Compound, Symmetry, System, Functional, Remark, Result, experimental value
trigonal ordered Cd0.5Zn0.5Te, No. 156, "In_Cd, 11.1% In-doped", r2SCAN, -, calculated widest gap near the Fermi level 1.120 eV; calculated gap between filled and empty levels 0.000 eV, -
rutile O2Ti, No. 136, "(110) surface plane, slab thickness = 13.1 Å", RPBE, -, electron affinity 4.99 eV, "O2Ti (rutile, P42/mnm): electron affinity = 3.9 eV (approximate)"
In2AlP3, Imm2, "(010) surface, 12.2 Å film", PET-OMAD-S (machine-learned potential), -, surface energy 0.73 J/m2, -
LiNi2Sn, Fm-3m, "(110) surface, 4.2 Å film", r2SCAN, -, surface energy 0.93 J/m2, -
orthorhombic Al2AsIn2P3, No. 25, -, PBE, -, calculated band gap 1.15 eV, -
tetragonal Ag2AlCu2, No. 107, "neutral Va_Ag (next to 8 Ag and 5 Cu), periodic cell with 25 atoms", LAK, -, density of states within about 0.4 eV of the Fermi level 0.259 states/eV per atom, -
tetragonal PtYZn, No. 107, "(110) surface plane, slab thickness = 5.0 Å", PBEsol, -, mean distance to the nearest neighbour 2.638 Å; distance between the film's outermost nuclei 2.915 Å; shortest distance between two atoms 2.564 Å, -
ZnTi4As4Se, I4/mmm, "(001) surface, 7.6 Å film", PBEsol, -, mean distance to the nearest neighbour 2.481 Å; distance between the film's outermost nuclei 6.027 Å; shortest distance between two atoms 2.392 Å, -
trigonal Co2Cu, No. 164, -, PBE, -, density of states within about 0.2 eV of the Fermi level 0.688 states/eV per atom; mean Fermi velocity 3.962 10⁵ m/s; spin polarisation near the Fermi level -53.23 %; largest spin moment on one atom 1.600 μB, -
rock-salt ZrC, Fm-3m, "(001) surface, 7.0 Å film", PBEsol, doubtful, work function 3.92 eV, ZrC (Fm-3m): work function = 3.8 eV
trigonal InN3Sc2, No. 164, "(10-10) surface plane, slab thickness = 11.2 Å", PBEsol, -, electron affinity 3.42 eV, -
orthorhombic ordered Sn0.5Si0.5O2, No. 65, "N_O (4-fold site), 1 out of 16", PBE0@PBE, -, calculated widest gap near the Fermi level 3.961 eV; calculated gap between filled and empty levels 3.961 eV; net spin moment of the cell 1 μB; largest spin moment on one atom 0.308 μB, -
monoclinic AlN4ScY2, No. 8, -, PBE, -, transverse speed of sound in a polycrystal 3.340 km/s; elastic Debye temperature 449.1 K, -
zinc-blende SZn, -, "neutral Va_Zn, periodic cell with 32 atoms", PBE, "doubtful: the moment doesn't fit the electron count, so bands are partly filled on this k-mesh", calculated widest gap near the Fermi level 2.232 eV; calculated gap between filled and empty levels 0.000 eV, "undoped SZn (β, F-43m): band gap = 3.6 eV (0 K)"
trigonal NiO6P2, No. 162, "neutral H_i, 27-atom cell, chemical potentials of the pure elements", PBEsol, not the ground state, formation energy 0.70 eV, -
1T-SnSe2, P-3m1, "sheet, 2 layers", LDA, -, ionization energy 6.09 eV, -
orthorhombic BaO2, No. 71, "neutral Li_i, in-plane strain: -1.6% biaxial, plane: (100), cell size: 24 atoms, μ_O at the O-rich limit", LAK, doubtful: it includes the strain energy of another functional's geometry, formation energy 1.87 eV, -
trigonal In2Li, No. 164, "(0001) surface plane, slab thickness = 21.7 Å", PBE, -, work function 4.16 eV, -
cinnabar HgTe, P3121, "Sb substituting for Hg, 1 in 12", PBE, -, substitution energy 0.68 eV, -
rhombohedral In2N4ScY, No. 166, "(11-20) surface plane, slab thickness = 8.3 Å", MACE-MPA-0 (machine-learned potential), -, surface energy 1.56 J/m2, -
tetragonal AsNiRh, No. 129, "(100) surface plane, slab thickness = 8.9 Å", PBEsol, -, work function 4.96 eV, -
rhombohedral Al2CS, No. 166, "(11-20) surface plane, slab thickness = 6.4 Å", PBE+D4, -, ionization energy 4.75 eV, -
trigonal CdHgSe3Zn, No. 156, "(11-20) surface plane, slab thickness = 4.2 Å", PBEsol, -, ionization energy 5.64 eV, -
fcc Sn, -, -, PBE, -, density of states within about 0.2 eV of the Fermi level 0.547 states/eV per atom; mean Fermi velocity 14.54 10⁵ m/s, -
trigonal Ga2In6S3Se5, No. 156, "Pb_In (site 4 of 6), 5.56% Pb-doped", PBE+D3(BJ), -, lattice constant a 3.927 Å; lattice constant c 32.48 Å; mean distance from the doped site to its 4 nearest neighbours 2.745 Å; change in volume per atom 0.897 %, -
rhombohedral Li2Zn, No. 160, "(11-20) surface plane, slab thickness = 8.5 Å", PBE, -, work function 2.64 eV, -
orthorhombic ClGaTe, No. 58, "neutral Te_i, 24-atom cell, chemical potentials of the pure elements", PET-MAD-S 1.6+D3(BJ) (machine-learned potential), -, formation energy 1.71 eV, -
NiTi, P21/m, "(010) surface, 9.9 Å film", PBEsol, -, work function 4.35 eV, -
triclinic Ca4HfO12Sn3, No. 2, -, SevenNet-l3i5+D3(BJ) (machine-learned potential), -, shear modulus (Hill average) 80.95 GPa; Young's modulus (Hill average) 207.4 GPa; highest zone-centre vibration of the computed cell 746.1 cm⁻¹; energy of mixing from CaSnO3 and CaHfO3 in the Pnma structure -5.361 meV/atom; Poisson's ratio (Hill average) 0.281; longitudinal speed of sound in a polycrystal 6.748 km/s, -
hexagonal B2LuOs3, No. 191, "Al_B, 1 out of 12", r2SCAN, -, lattice constant a 5.491 Å; lattice constant c 3.098 Å; mean distance from the doped site to its 6 nearest neighbours 2.443 Å; change in volume per atom 2.428 %, -
Sr2LaTaAs4, C2/m, "(100) surface, 7.1 Å film", r2SCAN, -, calculated band gap 0.00 eV, -
hexagonal CoCu, No. 187, "(11-20) surface plane, slab thickness = 3.7 Å", PBE, doubtful: it includes the strain energy of another functional's geometry, surface energy 2.54 J/m2, -